We ran DFT-HSE06 on tellurium substituting for oxygen (Te<sub>O</sub>) in beta-gallium oxide (C2/m, No. 12) (charge +1, spin 1/2, on the O site with 3 Ga at a mean 1.91 Å, about Cs symmetry, nucleus: Ga with 3 O at 1.82 to 1.83 Å and 1 Te at 2.51 Å, 2.51 Å from the atom with the most spin) (remark: this charge is never the stable one; the isotropic part lacks core polarization) and found that its ⁶⁹Ga A-tensor eigenvalue of least magnitude is -28.5 MHz, its gallium-69 hyperfine parameter along the principal axis of second-strongest coupling is -29.6 MHz and its largest-magnitude principal value of the ⁶⁹Ga hyperfine tensor is -31.1 MHz. When the complex formed by lithium substituting for gallium and lithium at an interstitial site (Li<sub>Ga</sub>–Li<sub>i</sub>) in wurtzite gallium nitride (P6<sub>3</sub>mc, No. 186) (charge 0, spin 1/2, about Cs symmetry, nucleus: Ga with 4 N at 1.94 to 1.95 Å, 4.37 Å from the atom with the most spin, mean of 2 alike) is calculated with DFT-HSE06 (remark: the isotropic part lacks core polarization), the ⁶⁹Ga A-tensor eigenvalue of least magnitude is -6.75 MHz, the gallium-69 hyperfine parameter along the principal axis of second-strongest coupling is -9.43 MHz and the largest-magnitude principal value of the ⁶⁹Ga hyperfine tensor is -9.77 MHz.